Computed values

HfZrO4 (hafnium zirconium oxide) in Pc, La(Hf)–Ga(Hf) center, polar orthorhombic phase, Hf and Zr in alternate (001) planes, charge -1, spin 1/2, about C1 symmetry, nucleus: O with 1 Ga at 1.93 Å, 1 O at 2.09 Å, 1 Zr at 2.13 Å and 1 La at 2.44 Å, 2.09 Å from the atom with the most spin / r2SCAN on HSE06 geometries (remark: this charge is never the stable one; the sign means little, as η is near 1) / ¹⁷O nuclear quadrupole coupling e²Qq/h: 6.03 MHz
monoclinic ZrO2 in P21/c, Ga(Zr)–C(O) center, charge +2, spin 1/2, on the O site with 3 Zr at a mean 2.09 Å, about C1 symmetry, nucleus: O with 1 C at 1.34 Å and 2 Zr at 2.10 to 2.40 Å, 1.34 Å from the atom with the most spin / r2SCAN on HSE06 geometries / ¹⁷O nuclear quadrupole coupling e²Qq/h: -7.26 MHz / Voronoi atomic spin population ρ: 0.105 electrons
monoclinic HfO2 in P21/c, Ca on Hf's site next to N on O's site, charge +1, spin 1, on the O site with 3 Hf at a mean 2.08 Å, about C1 symmetry, nucleus: O with 1 N at 1.26 Å, 2 Hf at 2.30 to 2.36 Å and 1 Ca at 2.43 Å, 1.26 Å from the atom with the most spin / r2SCAN on HSE06 geometries / ¹⁷O nuclear quadrupole coupling e²Qq/h: -8.55 MHz / Voronoi atomic spin population ρ: 0.451 electrons
anatase (TiO2), Y(Ti)–Y(Ti) center, charge -1, spin 1/2, about C1 symmetry, nucleus: O with 2 Ti at 2.05 to 2.25 Å and 1 Y at 2.37 Å, with the most spin / r2SCAN on HSE06 geometries / ¹⁷O nuclear quadrupole coupling e²Qq/h: -14.1 MHz / Voronoi atomic spin population ρ: 0.858 electrons
alpha-Al2O3, Au(Al), charge -1, spin 1/2, about C1 symmetry, nucleus: O with 3 Al at 1.80 to 1.94 Å and 1 Au at 2.05 Å, 2.05 Å from the atom with the most spin / PBEsol on HSE06 geometries (remark: the sign means little, as η is near 1) / ¹⁷O nuclear quadrupole coupling e²Qq/h: 2.74 MHz
ZrSiO4 in I41/amd, N on O's site next to a vacancy of O, charge 0, spin 1/2, about Cs symmetry, nucleus: O with 1 Si at 1.63 Å and 2 Zr at 2.16 to 2.24 Å, 3.54 Å from the atom with the most spin, mean of 2 alike / r2SCAN on HSE06 geometries (remark: this charge is never the stable one) / ¹⁷O nuclear quadrupole coupling e²Qq/h: -2.35 MHz / Voronoi atomic spin population ρ: 0.029 electrons
tetragonal GeO2, Si(Ge)–Al(Ge) center, charge 0, spin 1/2, about Cs symmetry, nucleus: O with 1 Si at 1.78 Å and 2 Ge at 1.90 to 1.95 Å, 2.54 Å from the atom with the most spin, mean of 2 alike / r2SCAN on HSE06 geometries / ¹⁷O nuclear quadrupole coupling e²Qq/h: 6.59 MHz / Voronoi atomic spin population ρ: 0.040 electrons
β-Ga2O3 in C2/m, Be on Ga's site next to Li on Ga's site, charge 0, spin 1/2, on the Ga site with 4 O at a mean 1.84 Å and the Ga site with 4 O at a mean 1.84 Å, about C1 symmetry, nucleus: O with 2 Ga at 1.87 to 1.96 Å and 1 Li at 1.93 Å, with the most spin / r2SCAN on HSE06 geometries / ¹⁷O nuclear quadrupole coupling e²Qq/h: -7.66 MHz / Voronoi atomic spin population ρ: 0.598 electrons